In experiments on ZrSiO4 (I41/amd), the band gap is 6.5 eV (body-centred tetragonal, approximate). HSE06@PBE predicts that zircon (ZrSiO$_{4}$) has a computed energy band gap of 7.07 eV.
HSEsol predicts that TaCu$_{3}$Se$_{2}$S$_{2}$ (Cmm2) has a computed energy band gap of 2.57 eV.
r2SCAN+rVV10 gives Ni$_{3}$CoHf$_{2}$Si$_{4}$ (C222) a computed energy band gap of 0.00 eV.
r²SCAN gives Nb$_{2}$SrBa$_{3}$O$_{9}$ (P$\bar{3}$m1) a computed energy band gap of 3.45 eV.